- A-Gd₂O₃, applied [11̄00]–[0001] shear of +2.25%: PBEsol net magnetic moment 2.80 μB per atom